First-principles data

Ge4P5N3 (space group R3); DFT-r2SCAN (remark: doubtful: the cell and its end members may not have kept one structure); formation energy referenced to the Pa-3 phases of GeN2 and GeP2 155.5 meV per atom
Ge2PN3 (space group P21, No. 4); DFT-PBEsol (remark: doubtful: the cell and its end members may not have kept one structure); formation energy referenced to the Pa-3 phases of GeN2 and GeP2 183.8 meV per atom
Ge4P7N (space group R3, No. 146); DFT-PBEsol (remark: doubtful: the cell and its end members may not have kept one structure); formation energy referenced to the Pa-3 phases of GeN2 and GeP2 72.80 meV per atom